First-principles data

When orthorhombic BiFeO<sub>6</sub>PbTi [Imm2] is calculated with mBJ, the largest local spin magnetic moment μ<sub>spin</sub> is 4.050 μB.
When trigonal platinum selenide (PtSe<sub>2</sub>) [P-3m1] (in the unit cell of PtS<sub>2</sub>) is calculated with PBE+D3(BJ), the mean NN distance is 2.466 angstrom and the average Se-site bond length (3 nearest neighbors) is 2.466 angstrom.
When GeSb2SeTe3 [R3m] is calculated with vdW-DF, the calculated bandgap is 0.29 eV.
We ran Stillinger-Weber (force field) on orthorhombic Cd<sub>3</sub>Se<sub>2</sub>Te<sub>2</sub>Zn [Cmm2] (biaxially strained by +0.5% in the (010) plane) and found that its atomic volume is 29.5 Å³/atom.